r²SCAN gives CuAu-ordered Ga0.5Al0.5As a total magnetic moment per atom of 0.00 μB per atom. r²SCAN predicts that CsF6MnNi (space group #74) has a maximum local magnetic moment of 3.26 μB, a spontaneous magnetization of 0.00 T and a ferromagnetic stabilization energy relative to the lowest competing magnetic order of -17 meV per magnetic atom. r²SCAN gives SrCaTiO4 (space group P4/nmm) a computed E_gap of 2.37 eV. r²SCAN predicts that LuRbS2 (space group #166) has a r2SCAN high-frequency relative permittivity of 4.57. r²SCAN predicts that Pd2GaSn (space group P63/mmc) has a volume of 17.2 A^3/atom. r²SCAN gives B4CaRu2Y (space group #31) a volume of 12.4 A^3/atom. r2SCAN+rVV10 gives BaGeO2Te (space group #28) a heat of formation of -1.94 eV per atom. r2SCAN, from the elastic constants predicts that Ti2TaC2 (space group C2/m) has a polycrystalline P-wave velocity V_P of 6.96 km/s, a polycrystalline transverse sound velocity of 4.09 km/s and a Debye temperature θ_D calculated from elastic constants of 582 K.